First-principles data

compound  symmetry  theory  average Bader charge of Tl [e]  average Bader charge of Pb [e]  average Bader charge of Zn [e]  average Bader charge of F [e]
Tl₃PbZn₂F₉  P3̄m1, no. 164  r²SCAN  0.88  1.59  1.51  -0.80